Simulation summary

Calculations on chalcopyrite CdSiAs$_2$ (I-42d) (temperature: 300) with Boltzmann equation in PET-OMAD (on a structure that the potential relaxed and DFT didn't) yield a free path beyond which half of the heat is carried at 300 K by the Boltzmann equation in a learned potential of 129.7 nm.